First-principles data

With DFT (r2SCAN), we obtain for BiNbHf2 [P4/mmm] an absolute value of the nuclear quadrupole coupling constant of niobium of 109 MHz, a highest pure quadrupole resonance frequency of niobium of 18.2 MHz, an EFG V_zz (Bi) of 15.9 ×10²¹ V/m², a quadrupole asymmetry parameter for bismuth of 0.00, an absolute value of the nuclear quadrupole coupling constant of bismuth of 163 MHz and a highest pure quadrupole resonance frequency of bismuth of 27.1 MHz.
Calculations on AlLaCa2O [P4/mmm] with DFT (r2SCAN) yield an absolute value of the nuclear quadrupole coupling constant of lanthanum of 18.8 MHz, a highest pure quadrupole resonance frequency of lanthanum of 4.02 MHz, an EFG V_zz (Al) of 0.45 ×10²¹ V/m², a quadrupole asymmetry parameter for aluminum of 0.00, an absolute value of the nuclear quadrupole coupling constant of aluminum of 1.60 MHz and a highest pure quadrupole resonance frequency of aluminum of 0.480 MHz.
Calculations on Cr2ScC2 [Fddd] with DFT (r2SCAN) yield an absolute value of the nuclear quadrupole coupling constant of chromium of 10.8 MHz, a highest pure quadrupole resonance frequency of chromium of 5.40 MHz, an EFG V_zz (C) of -2.17 ×10²¹ V/m² and a quadrupole asymmetry parameter for carbon of 0.67.
With DFT (r2SCAN), we obtain for Hf2TiAuC [P4/mmm] an absolute value of the nuclear quadrupole coupling constant of titanium of 81.7 MHz, a highest pure quadrupole resonance frequency of titanium of 17.5 MHz, an EFG V_zz (C) of -0.19 ×10²¹ V/m² and a quadrupole asymmetry parameter for carbon of 0.00.
With r2SCAN+rVV10, we obtain for C8H16Cl2O2Pt [C2/c] an absolute value of the nuclear quadrupole coupling constant of chlorine of 30.3 MHz and a highest pure quadrupole resonance frequency of chlorine of 15.1 MHz.
With DFT (r2SCAN), we obtain for Cu2NpGe2 [I4/mmm] an absolute value of the nuclear quadrupole coupling constant of germanium of 36.9 MHz and a highest pure quadrupole resonance frequency of germanium of 6.14 MHz.
With r2SCAN+U, we obtain for IrCrGaO6 [P42nm] an absolute value of the nuclear quadrupole coupling constant of chromium of 10.2 MHz and a highest pure quadrupole resonance frequency of chromium of 5.65 MHz.
With DFT (r2SCAN), we obtain for AlIrCeH2 [P63/mmc] an absolute value of the nuclear quadrupole coupling constant of hydrogen of 0.071 MHz and a highest pure quadrupole resonance frequency of hydrogen of 0.053 MHz.
With r2SCAN+U, we obtain for CrSrF6 [C2/m] an absolute value of the nuclear quadrupole coupling constant of chromium of 39.6 MHz and a highest pure quadrupole resonance frequency of chromium of 20.1 MHz.
Calculations on DyCuTe2O6Cl [P21/c] with r2SCAN+U yield an absolute value of the nuclear quadrupole coupling constant of chlorine of 5.46 MHz and a highest pure quadrupole resonance frequency of chlorine of 3.12 MHz.
With DFT (r2SCAN), we obtain for Sc4CoZn [F-43m] an absolute value of the nuclear quadrupole coupling constant of zinc of 1.14 MHz and a highest pure quadrupole resonance frequency of zinc of 0.341 MHz.
Calculations on SnYGe [Cmcm] with DFT (r2SCAN) yield an absolute value of the nuclear quadrupole coupling constant of germanium of 50.4 MHz and a highest pure quadrupole resonance frequency of germanium of 8.15 MHz.
Calculations on Cu4NiLa [P-6m2] with DFT (r2SCAN) yield an absolute value of the nuclear quadrupole coupling constant of nickel of 2.86 MHz and a highest pure quadrupole resonance frequency of nickel of 1.43 MHz.
Calculations on NiMoO9P2 [Pnma] with r2SCAN+U yield an absolute value of the nuclear quadrupole coupling constant of molybdenum of 7.58 MHz and a highest pure quadrupole resonance frequency of molybdenum of 2.24 MHz.
Calculations on LaCoO3 [Pnma] with r2SCAN+U yield an absolute value of the nuclear quadrupole coupling constant of cobalt of 114 MHz and a highest pure quadrupole resonance frequency of cobalt of 23.8 MHz.
With r2SCAN+rVV10, we obtain for BiPtCa4O [I4mm] an absolute value of the nuclear quadrupole coupling constant of oxygen of 1.20 MHz and a highest pure quadrupole resonance frequency of oxygen of 0.359 MHz.